| Crystal | Space group | Method | Wavenumber ν̃ of the most intense IR line [cm-1] | Infrared intensity IIR of the strongest IR-active phonon [km/mol] | Total IR intensity [km/mol] | Highest polar longitudinal optical phonon frequency [cm-1] |
|---|---|---|---|---|---|---|
| AlTiO3 | P1 | r2SCAN+U and HSE06 | 484 | 728 | 4891 | 819 |
| BTe | R-3m | r2SCAN+rVV10 and r2SCAN | 487 | 64.8 | 65.1 | 521 |
| ilmenite-type NiMnO3 | - | PBEsol+U | 519 | 2141 | 3668 | 683 |
| Mg3AsN | P4/mbm | DFT-r2SCAN | 549 | 1684 | 5004 | 624 |
| SrZnSn(PO4)2 | P-1 | DFT-r2SCAN | 991 | 1023 | 8512 | 1174 |
| In2Te3 | Cc | r2SCAN+rVV10 and r2SCAN | 140 | 152 | 659 | 197 |
| Ba2Zn2ClF7 | P2_1/m | DFT-r2SCAN | 113 | 284 | 2657 | 503 |
| BaRuSbO6 | P312 | r2SCAN and HSE06 | 468 | 3626 | 7485 | 684 |
| Mg3N2 | R-3c | DFT-r2SCAN | 477 | 1408 | 4310 | 684 |
| K2HgO2 | I4/mmm | DFT-r2SCAN | 617 | 734 | 1305 | 696 |
| Ca2Mg(PO4)2·2H2O | P-1 | DFT-r2SCAN | 3205 | 4975 | 19739 | 3288 |
| BaCu(SeO3)2 | C2/c | r2SCAN and HSE06 | 661 | 1787 | 4929 | 846 |